compound; symmetry; functional; remark; magnetization M [μB per atom]
In7Ga24SbO48; P1; HSE; -; 0.00
MgCaSi; P-62m; r²SCAN; -; 0.00
ordered MgSe0.2S0.8; R-3m; r²SCAN+rVV10; -; 0.00
ScCu4Al; F-43m; LDA; -; 0.00
CoWP; P-62m; r²SCAN; the magnetic order is undecided; 0.03
HgMg2Se2; P3c1; r²SCAN+rVV10; -; 0.00
SnMg31Te24S8; Cm; HSEsol; -; 0.00
Ga2SrO4; Fd-3m; r²SCAN; -; 0.00
NiMg5Cu2O8; P4/mmm; r²SCAN+U; -; 0.00
LaScSi2B2O10; Pc; HSE; -; 0.00
Ga12SbAs2P9; I222; r²SCAN+rVV10; -; 0.00
HfZnCa2O5; Pnma; r²SCAN; -; 0.00
Mo2ZnO4; C2/c; r²SCAN; -; 0.00
Rb3Ba2La3Pt4Zn4C12; P-3m1; r²SCAN+rVV10; -; 0.00
MgCaS2; R-3m; r²SCAN+rVV10; -; 0.00
TaBaCsO4; P4/nmm; r²SCAN+rVV10; -; 0.00